First-principles data

| crystal | symmetry | theory | result |
|---|---|---|---|
| 4H-NbSe2 | P-6m2 | r2SCAN+rVV10 | Nb 4d partial density of states at the Fermi level per eV per Nb atom 0.77; Se 4p partial density of states at the Fermi level per eV per Se atom 0.099 |
| SrPt3Ag2 | P6/mmm | r2SCAN | Sr 4d partial density of states at the Fermi level per eV per Sr atom 0.097; Pt 5d partial density of states at the Fermi level per eV per Pt atom 0.37; Ag 4d partial density of states at the Fermi level per eV per Ag atom 0.047 |
| Ir3CoTi4 | I4/mmm, tetragonal | r2SCAN | Ti 3d partial density of states at the Fermi level per eV per Ti atom 0.80; Co 3d partial density of states at the Fermi level per eV per Co atom 0.13; Ir 5d partial density of states at the Fermi level per eV per Ir atom 0.55 |
| Y4GeTeS2 | P2/m, monoclinic | r2SCAN | Y 4d partial density of states at the Fermi level per eV per Y atom 0.51; Ge 4s partial density of states at the Fermi level per eV per Ge atom 0.003; Ge 4p partial density of states at the Fermi level per eV per Ge atom 0.13; Te 5s partial density of states at the Fermi level per eV per Te atom 0.002; Te 5p partial density of states at the Fermi level per eV per Te atom 0.076; S 3p partial density of states at the Fermi level per eV per S atom 0.054 |
| MgRhIn4 | Pmma | r2SCAN | Rh 4d partial density of states at the Fermi level per eV per Rh atom 0.33; In 5s partial density of states at the Fermi level per eV per In atom 0.055; In 5p partial density of states at the Fermi level per eV per In atom 0.24 |
| RhNiSe4 | P2/m, monoclinic | r2SCAN+rVV10 | Ni 3d partial density of states at the Fermi level per eV per Ni atom 0.20; Rh 4d partial density of states at the Fermi level per eV per Rh atom 0.31; Se 4p partial density of states at the Fermi level per eV per Se atom 0.32 |
| V3PdPt4 | Pmmm | r2SCAN | V 3d partial density of states at the Fermi level per eV per V atom 1.03; Pd 4d partial density of states at the Fermi level per eV per Pd atom 0.49; Pt 5d partial density of states at the Fermi level per eV per Pt atom 0.35 |
| RhNiLaAsP | P4/nmm, tetragonal | r2SCAN | P 3p partial density of states at the Fermi level per eV per P atom 0.24 |
| Mn2YSr2O7 | P21/m, monoclinic | r2SCAN+U | Sr 4d partial density of states at the Fermi level per eV per Sr atom 0.003; Y 4d partial density of states at the Fermi level per eV per Y atom 0.008; Mn 3d partial density of states at the Fermi level per eV per Mn atom 0.25; O 2p partial density of states at the Fermi level per eV per O atom 0.050 |
| IrMnHf2 | Fm-3m, cubic | r2SCAN | Hf 5d partial density of states at the Fermi level per eV per Hf atom 0.11; Mn 3d partial density of states at the Fermi level per eV per Mn atom 0.13; Ir 5d partial density of states at the Fermi level per eV per Ir atom 0.039 |
| IrSc3 | Pnma, orthorhombic | r2SCAN | Sc 3d partial density of states at the Fermi level per eV per Sc atom 0.58; Ir 5d partial density of states at the Fermi level per eV per Ir atom 0.14 |
| Bi5ZnK6 | Pmmn, orthorhombic | r2SCAN+rVV10 | Zn 3d partial density of states at the Fermi level per eV per Zn atom 0.006; Bi 6s partial density of states at the Fermi level per eV per Bi atom 0.002; Bi 6p partial density of states at the Fermi level per eV per Bi atom 0.47 |
| Au8Ag6Pt | R-3, rhombohedral | r2SCAN | Pt 5d partial density of states at the Fermi level per eV per Pt atom 0.39; Ag 4d partial density of states at the Fermi level per eV per Ag atom 0.047; Au 5d partial density of states at the Fermi level per eV per Au atom 0.082 |
| Zn2Al7 | P-31m | r2SCAN | Zn 3d partial density of states at the Fermi level per eV per Zn atom 0.017; Al 3p partial density of states at the Fermi level per eV per Al atom 0.27 |
| ScV2Al20 | Fd-3m | r2SCAN | Sc 3d partial density of states at the Fermi level per eV per Sc atom 0.70; V 3d partial density of states at the Fermi level per eV per V atom 0.72; Al 3p partial density of states at the Fermi level per eV per Al atom 0.16 |
| Np2Be4AlSi3 | P-4m2 | r2SCAN | Np 6d partial density of states at the Fermi level per eV per Np atom 0.28; Np 5f partial density of states at the Fermi level per eV per Np atom 0.63; Al 3p partial density of states at the Fermi level per eV per Al atom 0.13; Si 3p partial density of states at the Fermi level per eV per Si atom 0.089 |
| Mg15Si | P-6m2, hexagonal | r2SCAN | Si 3p partial density of states at the Fermi level per eV per Si atom 0.69 |
| Zn2Ag2Mg | P4/mbm, tetragonal | r2SCAN | Ag 4d partial density of states at the Fermi level per eV per Ag atom 0.022; Zn 3d partial density of states at the Fermi level per eV per Zn atom 0.003 |
| CuCaSr3 | P21/m, monoclinic | r2SCAN | Sr 4d partial density of states at the Fermi level per eV per Sr atom 0.66; Ca 3d partial density of states at the Fermi level per eV per Ca atom 0.59; Cu 3d partial density of states at the Fermi level per eV per Cu atom 0.045 |
| In3NiY3Si2 | P-62m, hexagonal | r2SCAN | Y 4d partial density of states at the Fermi level per eV per Y atom 0.65; Ni 3d partial density of states at the Fermi level per eV per Ni atom 0.84; In 5s partial density of states at the Fermi level per eV per In atom 0.084; In 5p partial density of states at the Fermi level per eV per In atom 0.24; Si 3p partial density of states at the Fermi level per eV per Si atom 0.22 |
| Sn2InPd8 | C2/m, monoclinic | r2SCAN | Pd 4d partial density of states at the Fermi level per eV per Pd atom 0.32; In 5s partial density of states at the Fermi level per eV per In atom 0.099; In 5p partial density of states at the Fermi level per eV per In atom 0.37; Sn 5s partial density of states at the Fermi level per eV per Sn atom 0.13; Sn 5p partial density of states at the Fermi level per eV per Sn atom 0.41 |
| PbPdNa2 | C2/m, monoclinic | r2SCAN | Pd 4d partial density of states at the Fermi level per eV per Pd atom 0.33; Pb 6s partial density of states at the Fermi level per eV per Pb atom 0.039; Pb 6p partial density of states at the Fermi level per eV per Pb atom 1.07 |
| CuCo4La | P-6m2, hexagonal | r2SCAN | La 5d partial density of states at the Fermi level per eV per La atom 0.55; La 4f partial density of states at the Fermi level per eV per La atom 0.071; Co 3d partial density of states at the Fermi level per eV per Co atom 0.75; Cu 3d partial density of states at the Fermi level per eV per Cu atom 0.096 |
| Ti4CBi2N | P-3m1, trigonal | r2SCAN | Ti 3d partial density of states at the Fermi level per eV per Ti atom 1.00; C 2p partial density of states at the Fermi level per eV per C atom 0.058; Bi 6s partial density of states at the Fermi level per eV per Bi atom 0.020; Bi 6p partial density of states at the Fermi level per eV per Bi atom 0.37; N 2p partial density of states at the Fermi level per eV per N atom 0.061 |
| Fe4ZrAs2 | P42/mnm, tetragonal | r2SCAN | Zr 4d partial density of states at the Fermi level per eV per Zr atom 0.55; Fe 3d partial density of states at the Fermi level per eV per Fe atom 0.73; As 4s partial density of states at the Fermi level per eV per As atom 0.017; As 4p partial density of states at the Fermi level per eV per As atom 0.11 |
| MgRuGa | Pmmm | r2SCAN | Ru 4d partial density of states at the Fermi level per eV per Ru atom 0.64; Ga 4s partial density of states at the Fermi level per eV per Ga atom 0.021; Ga 4p partial density of states at the Fermi level per eV per Ga atom 0.18 |
| Sr3Ba4 | P6/mmm, hexagonal | r2SCAN | Ba 5d partial density of states at the Fermi level per eV per Ba atom 0.64; Sr 4d partial density of states at the Fermi level per eV per Sr atom 0.73 |
| Al2RhLa | Cmcm, orthorhombic | r2SCAN | La 5d partial density of states at the Fermi level per eV per La atom 0.72; La 4f partial density of states at the Fermi level per eV per La atom 0.066; Rh 4d partial density of states at the Fermi level per eV per Rh atom 0.29; Al 3p partial density of states at the Fermi level per eV per Al atom 0.36 |
| NbCrFe | Amm2 | r2SCAN | Nb 4d partial density of states at the Fermi level per eV per Nb atom 0.67; Cr 3d partial density of states at the Fermi level per eV per Cr atom 0.85; Fe 3d partial density of states at the Fermi level per eV per Fe atom 0.61 |
| La3Cu2AgIn3 | P-62m | r2SCAN | La 5d partial density of states at the Fermi level per eV per La atom 1.02; La 4f partial density of states at the Fermi level per eV per La atom 0.071; Cu 3d partial density of states at the Fermi level per eV per Cu atom 0.084; Ag 4d partial density of states at the Fermi level per eV per Ag atom 0.041; In 5s partial density of states at the Fermi level per eV per In atom 0.020; In 5p partial density of states at the Fermi level per eV per In atom 0.43 |
| Zr4CuTe8 | F-43m, cubic | r2SCAN+rVV10 | Cu 3d partial density of states at the Fermi level per eV per Cu atom 0.039; Zr 4d partial density of states at the Fermi level per eV per Zr atom 0.84; Te 5s partial density of states at the Fermi level per eV per Te atom 0.004; Te 5p partial density of states at the Fermi level per eV per Te atom 0.10 |
| Zr5PdSb3 | P63/mcm | r2SCAN | Zr 4d partial density of states at the Fermi level per eV per Zr atom 0.90; Pd 4d partial density of states at the Fermi level per eV per Pd atom 0.15; Sb 5s partial density of states at the Fermi level per eV per Sb atom 0.012; Sb 5p partial density of states at the Fermi level per eV per Sb atom 0.086 |